[PBEsol ΔSCF on r2SCAN geometries] bixbyite In2O3, Na atom occupying an In lattice site, charge 0, on the In site with 6 O at 2.13 to 2.23 Å, atom: Na with 6 O at 2.22 to 2.31 Å, part of the defect (remark: such values missed their lab check, which had only other elements): core-level Na 1s binding-energy shift (relative to Na on In's site at charge -2) = 0.59 eV